DFT-HSE06 predicts that tetragonal K₂ScCl₅ (P4/mmm) has a calculated direct gap Eg,dir of 4.857 eV.